Computed values

KVO2 in P4/mmm | MACE-MPA-0 (machine-learned potential) | C44: 68.01 GPa | isotropic Poisson ratio (VRH): 0.239 | polycrystalline longitudinal sound velocity: 7.313 km/s | aggregate shear-wave velocity VS: 4.281 km/s | elastic Debye temperature θD: 599.8 K
ordered Sn0.5Si0.5O2 in P2, +3% [100] uniaxial strain | PBE+D3(BJ) | electron effective mass m*: 0.47 m₀
MnCo3La2Si4 in P-4m2 | DFT (PBE) | largest local magnetic moment (spin contribution): 0.720 μ_B
SnGeSi4O12 in C2, biaxially strained by -1% in the (001) plane | HSE06@PBE | calculated lowest direct bandgap: 5.561 eV